DFT results

When gaseous GeCl2Br2 (name: dibromodichlorogermane) is calculated with ωB97M-V//ωB97X-D3(BJ) (remark: not checked against measurements), the adiabatic ionization energy is 10.50 eV, the vertical electron affinity is 0.98 eV, the adiabatic electron affinity is 2.19 eV and the anion vertical detachment energy is 3.54 eV. When gaseous CoOF (name: fluorooxocobalt) is calculated with B2GP-PLYP-D3(BJ)//ωB97X-D3(BJ) (remark: not checked against measurements; a ground state's spin is unsure), the adiabatic ionization energy is 12.00 eV. When gaseous ZnMe(CH2tBu) (name: methyl(neopentyl)zinc) is calculated with r2SCAN-D4//ωB97X-D3(BJ) (remark: not checked against measurements), the adiabatic ionization energy is 8.02 eV. We ran ωB97M-V//ωB97X-D3(BJ) on gaseous TaCl3(dmae) (name: trichloro(2-dimethylaminoethoxo)tantalum) (remark: not checked against measurements) and found that its adiabatic ionization energy is 6.18 eV. We ran ωB97M-V//ωB97X-D3(BJ) on gaseous GeH3F (name: fluorogermane) (remark: not checked against measurements) and found that its adiabatic ionization energy (the cation is rearranged) is 10.04 eV. When gaseous Ti(MeCp)I2 (name: diiodo(methylcyclopentadienyl)titanium) is calculated with ωB97M-V//ωB97X-D3(BJ) (remark: not checked against measurements), the adiabatic ionization energy is 7.64 eV. When gaseous MoO (name: molybdenum monoxide) is calculated with PBE0-D3(BJ)//ωB97X-D3(BJ) (remark: a ground state's spin is unsure), the adiabatic ionization energy is 7.63 eV. When gaseous NbO2Cl (name: chlorodioxoniobium) is calculated with B2GP-PLYP-D3(BJ)//ωB97X-D3(BJ) (remark: not checked against measurements), the adiabatic ionization energy is 10.88 eV, the vertical electron affinity is 2.11 eV, the adiabatic electron affinity is 2.33 eV and the anion vertical detachment energy is 2.40 eV.